Formula  System  Method  Remark  ²H C_Q [MHz]  η$_{Q}$
amorphous oxide with a metal composition of In:Ga:Zn = 5:1:3  H atom (neighbours In at 1.89 Å (which has 5 O), In at 1.93 Å (5 O), In at 2.31 Å (5 O); nearest O at 2.53 and 2.57 Å) at an O vacancy holding one H (charge +1; as H on metal; the missing O was bonded to 3 In and 1 Zn; nearest metals Zn at 1.6 Å, In at 2.1 Å, In at 2.6 Å, Zn at 3.0 Å and In at 3.0 Å)  HSE06 on r2SCAN geometries  such values missed their lab check, which had only other elements; a learned potential made the glass  0.040  0.50
amorphous InGaZnO4 of low density (5.24 g/cm³)  H atom (neighbours Zn at 1.75 Å (which has 2 O), In at 1.78 Å (4 O); nearest O at 2.52 and 2.56 Å) at an O vacancy holding one H (charge -1; as H on metal; the missing O was bonded to 1 Ga and 2 Zn; nearest metals Zn at 1.3 Å, Zn at 1.6 Å, Ga at 1.7 Å, In at 3.1 Å and Zn at 3.5 Å)  HSE06 on r2SCAN geometries  such values missed their lab check, which had only other elements; a learned potential made the glass; metals trap two of the electrons, and in HSE06 such forms are almost never as stable as charge +1  0.063  0.40
amorphous In-Ga-Zn oxide (In:Ga:Zn = 1:1:4)  H atom (of a hydroxyl; nearest O at 1.004 and 1.72 Å; its O has Ga at 1.92 Å (which has 4 O), Zn at 2.09 Å (4 O), Zn at 2.14 Å (4 O)) at interstitial H (charge +1; as a hydroxyl; nearest metals Ga at 2.5 Å, Zn at 2.5 Å, Zn at 2.5 Å, Zn at 2.6 Å and Zn at 2.9 Å)  HSE06 on r2SCAN geometries  such values missed their lab check, which had only other elements; a learned potential made the glass  0.187  0.02
a-In-Ga-O (cation ratio In:Ga = 3:1)  H atom (of a hydroxyl; nearest O at 0.994 and 1.68 Å; its O has In at 2.18 Å (which has 6 O), In at 2.23 Å (6 O), In at 2.30 Å (5 O)) at interstitial H (charge -1; as a hydroxyl; nearest metals In at 2.7 Å, In at 2.7 Å, In at 2.7 Å, In at 2.8 Å and In at 2.9 Å)  r²SCAN  such values missed their lab check, which had only other elements; a learned potential made the glass; it may ionize in a larger cell; metals trap two of the electrons, and in HSE06 such forms are almost never as stable as charge +1  0.204  0.04
amorphous oxide with a metal composition of In:Ga:Zn = 2:1:1  H atom (neighbours Ga at 1.57 Å (which has 3 O), In at 2.00 Å (4 O); nearest O at 2.44 and 2.45 Å) at an O vacancy holding two H (charge 0; as two H on metals; the missing O was bonded to 1 In, 1 Ga and 2 Zn; nearest metals In at 1.9 Å, Ga at 2.0 Å, Zn at 2.1 Å, Zn at 2.2 Å and Zn at 3.6 Å)  HSE06 on r2SCAN geometries  such values missed their lab check, which had only other elements; a learned potential made the glass  0.081  0.32
amorphous oxide with a metal composition of In:Ga:Zn = 4:2:3  H atom (neighbours Ga at 1.60 Å (which has 3 O), Zn at 1.96 Å (4 O); nearest O at 2.34 and 2.46 Å) at interstitial H (charge -1; as H on metal; nearest metals Ga at 1.6 Å, Zn at 2.0 Å, In at 2.7 Å, Zn at 3.0 Å and Zn at 3.3 Å)  HSE06 on r2SCAN geometries  such values missed their lab check, which had only other elements; a learned potential made the glass; usually not the lowest form at this charge  0.060  0.43
a-In-Zn-O (cation ratio In:Zn = 1:5)  H atom (neighbours Zn at 1.58 Å (which has 3 O), Zn at 1.78 Å (4 O); nearest O at 2.45 and 2.73 Å; H at 2.12 Å) at an O vacancy holding two H (charge 0; as two H on metals; the missing O was bonded to 1 In and 3 Zn; nearest metals Zn at 2.0 Å, Zn at 2.1 Å, In at 2.4 Å, Zn at 2.6 Å and Zn at 2.6 Å)  r²SCAN  such values missed their lab check, which had only other elements; a learned potential made the glass  0.056  0.69
a-In-Ga-O (cation ratio In:Ga = 1:1)  H atom (of a hydroxyl; nearest O at 1.008 and 1.60 Å; its O has Ga at 1.96 Å (which has 5 O), In at 2.09 Å (6 O)) at interstitial H (charge +1; as a hydroxyl; nearest metals Ga at 2.5 Å, Ga at 2.7 Å, In at 2.7 Å, In at 2.7 Å and Ga at 2.8 Å)  HSE06 on r2SCAN geometries  such values missed their lab check, which had only other elements; a learned potential made the glass  0.173  0.06